Task: estimate the HSE06 result for substitutional N at the O site in amorphous InGaZnO₄ (parent site O, CN = 4: Ga (1.92 Å), Zn (1.94, 1.99, 2.06 Å)) (remark: a learned potential made the glass; not checked against measurements, and a related check on crystals missed; the RPA puts such levels lower in energy; one site in one model).
Answer: (+1/-1) charge transition level below the CBM 1.21 eV